With PET-OMat-S (machine-learned potential), we obtain for C6NbSi5 in P3m1, no. 156 a Hill shear modulus of 115.1 GPa, an E_VRH of 289.5 GPa, an elastic modulus C11 of 410.7 GPa, an elastic modulus C12 of 96.23 GPa, an elastic modulus C13 of 81.07 GPa and an elastic modulus C33 of 456.7 GPa.

With DFT-r2SCAN, we obtain for Li2CrO3 in Cc an electronic DOS in a window of about ±0.4 eV centered on the Fermi energy of 0.349 states/eV per atom, a spin polarization near E_F of 100 % and a largest atomic spin magnetic moment of 1.794 Bohr magnetons.